DFT results

Q: What does HSE give for Cs3OBr in Pm-3m?
A: The calculated direct gap E_g^dir is 1.46 eV.